Task: estimate the r²SCAN result for the calcium iridium germanide CaIrGe₃ (space group I4mm).
Answer: magnetic moment per atom 0.00 Bohr magnetons per atom

Task: estimate the r²SCAN result for the vanadium ruthenium silicide V₂Ru₃Si (space group P3̄m1).
Answer: magnetic moment per atom 0.00 Bohr magnetons per atom

Q: What does r2SCAN+rVV10 give for the lithium thallium tin telluride Li₂Tl₂SnTe₄ (space group Fmm2)?
A: The magnetic moment per atom is 0.00 Bohr magnetons per atom.

Task: estimate the HSEsol result for the calcium scandium selenide CaSc₂Se₄ (space group P2/m).
Answer: magnetic moment per atom 0.00 Bohr magnetons per atom

Task: estimate the r²SCAN result for CoGe (space group Pm-3m).
Answer: magnetic moment per atom 0.46 Bohr magnetons per atom

Task: estimate the HSE06 result for the calcium zinc oxide Ca₂ZnO₃ (space group Cmc2₁).
Answer: magnetic moment per atom 0.00 Bohr magnetons per atom

Q: What does r2SCAN+rVV10 give for V₂O₃(OH)₂ (space group C2/m)?
A: The magnetic moment per atom is 0.22 Bohr magnetons per atom.

Q: What does r2SCANh give for Ag₁₇CuIn₉Al₉O₃₆ (space group P3m1)?
A: The magnetic moment per atom is 0.00 Bohr magnetons per atom.

Q: What does r2SCAN+U give for the tantalum vanadium oxide TaVO₅ (space group C2/c)?
A: The magnetic moment per atom is 0.00 Bohr magnetons per atom.

Task: estimate the r2SCAN+rVV10 result for the holmium gallium sulfide Ho₃GaS₆ (space group Cmc2₁) (remark: 4f moments left out).
Answer: magnetic moment per atom 0.00 Bohr magnetons per atom

Q: What does r²SCAN give for Ti₂VPd intermetallic (space group P4/mmm)?
A: The magnetic moment per atom is 0.00 Bohr magnetons per atom.

Q: What does HSE06 give for Mg(IO₃)₂ (space group P2₁)?
A: The magnetic moment per atom is 0.00 Bohr magnetons per atom.

Q: What does r2SCAN+rVV10 give for michenerite (BiPdTe)?
A: The magnetic moment per atom is 0.00 Bohr magnetons per atom.

Task: estimate the r2SCAN+rVV10 result for Ba₂AgO₂Cl₂ (space group I4/mmm).
Answer: magnetic moment per atom 0.00 Bohr magnetons per atom

Task: estimate the r2SCAN+rVV10 result for HoCrO₄Br (space group C2/m) (remark: 4f moments left out).
Answer: magnetic moment per atom 0.00 Bohr magnetons per atom

Q: What does r²SCAN give for Sc₆Sb₅Se (space group C2/m)?
A: The magnetic moment per atom is 0.00 Bohr magnetons per atom.

Task: estimate the r2SCAN+U result for Sr₁₆Mn₇Mo₈AsO₄₈ (space group P1).
Answer: magnetic moment per atom 0.00 Bohr magnetons per atom

Q: What does r²SCAN give for the scandium nickel germanide Sc₃NiGe₂ (space group Pnma)?
A: The magnetic moment per atom is 0.00 Bohr magnetons per atom.

Q: What does HSE06 give for CuGeAsS (space group Cc)?
A: The magnetic moment per atom is 0.00 Bohr magnetons per atom.

Task: estimate the r²SCAN result for the silver gold scandium oxide AgAuSc₂O₄ (space group P3̄m1).
Answer: magnetic moment per atom 0.00 Bohr magnetons per atom

Q: What does r²SCAN give for the scandium zirconium antimonide ScZr₂Sb (space group I4̄) (remark: the magnetic order is undecided)?
A: The magnetic moment per atom is 0.14 Bohr magnetons per atom.

Q: What does HSEsol give for the cesium rubidium palladium iodide Cs₇RbPd₄I₂₄ (space group Fmm2)?
A: The magnetic moment per atom is 0.00 Bohr magnetons per atom.

Q: What does r²SCAN give for YBi₇Zn₁₆V₈O₄₈ (space group P1)?
A: The magnetic moment per atom is 0.00 Bohr magnetons per atom.

Q: What does r2SCAN+U give for Sr2Cu(BO3)2 (space group P21/c) (remark: the magnetic order is undecided)?
A: The magnetic moment per atom is 0.09 Bohr magnetons per atom.